NiSi (Pnma), Ni-Si divacancy by DFT-PBEsol (remark: not checked against measurements) → binding energy E_b (positive = bound) for Si vacancy and Ni vacancy 0.31 eV
bare Si(100), with buckled dimers (p(2×2)), Hf atom (in C9H17HfN2; bonded to 2 N and 5 C, and to 2 Si of the surface) of the adsorbed product of the step HfCp(NMe2)3 → Hf(C5H5)(NMe2)2* + NMe2*, coverage 0.85 per nm² by r2SCAN+rVV10 (remark: the product may have lower forms) → Δz above the uppermost heavy atom of the adsorbate-free surface 1.7 angstrom
indium gallium zinc oxide (P2/m), Ga interstitial, cation-ordered structure, total magnetic moment 1 μB for q = +2 and 0 μB for q = +1, metastable configuration at q = +2 by HISS (remark: one charge is never the lowest (negative U); the same atoms are lower as another defect; such values missed their lab check) → reorganisation energy λ for q = +2, starting at the q = +1 equilibrium geometry 1.09 eV, S (q = +2, from the q = +1 geometry) 21, 1D effective phonon energy ħΩ, charge +2, +2/+1 CCD 47 meV, reorganisation energy λ for q = +1, starting at the q = +2 equilibrium geometry 0.88 eV, S (q = +1, from the q = +2 geometry) 18, 1D effective phonon energy ħΩ, charge +1, +2/+1 CCD 45 meV
quartz (silicon dioxide) (P3₂21), Si-site Sn complexed with an O interstitial, charge +2, spin 1, about C1 symmetry, nucleus: Si with 4 O at 1.56 to 1.92 Å, 2.77 Å from the atom with the most spin by hybrid DFT (HSE06) (remark: the isotropic part lacks core polarization) → A_iso(²⁹Si) -8.78 MHz, anisotropic part b of the silicon-29 hyperfine interaction (where A∥ = a + 2b) -2.73 MHz
monoclinic HfO2 (P21/c), Mo migration by the interstitial mechanism, path: the lowest for long-range travel along one line, charge +2 by DFT (r2SCAN) (remark: a rival form or path lies close; the supercell may bias an open shell's anisotropy; not checked against measurements) → slope of migration energy vs. tensile biaxial strain in the (001) plane -146 meV/%, slope of the hopping barrier versus tensile strain for uniaxial loading along [100] -123 meV/%
gaseous Ru(CO)3(NCMe), name: (acetonitrile)tricarbonylruthenium by ωB97M-V without VV10//ωB97X-D3(BJ) → magnitude of the dipole moment 8.50 D
bare Ru(0001) surface, C atom (in C9H10O3Ru; bonded to 3 C, and to Ru of the surface) of reacted tricarbonyl(2,3-dimethylbutadiene)ruthenium (split into C8H10O2Ru (on Ru) and CO (on Ru)), θ = 0.99 nm⁻² by r2SCAN ΔSCF on r2SCAN+rVV10 geometries (remark: its lab check passed, but had no case like this; other products may be lower) → C 1s binding energy (referenced to the Fermi level, calibrated to one measured line) 284.35 eV
bare AlN(10-10), F atom (in F3S; bonded to S; one of 3 alike) of reacted SF6 (split into F3S (on N) and 3 × F (on Al)), coverage 1.08 per nm² by HSE06 ΔSCF on r2SCAN+rVV10 geometries (remark: its lab check passed, but had no case like this; other products may be lower; less sure, as electrons probably drifted into a level that the hole pulls down) → binding energy E_b of the fluorine 1s level with respect to the vacuum level of the surface without adsorbates (calibrated to one measured line) 694.34 eV
polar Pca2₁ orthorhombic ZrO₂, +1% biaxial strain in the (101) plane of the film by HSE06 on r2SCAN+rVV10 geometries (remark: not checked against measurements) → calculated energy gap 5.52 eV
PtSi (Pnma), (001) surface, outer planes as cut: Si/Pt/Pt/Si at depths of 0.0/0.7/1.3/2.0 Å, axes: 5.7 × 3.6 × 6.0 Å by rev-vdW-DF2 (remark: not checked against measurements) → specific surface energy 1.66 J m⁻²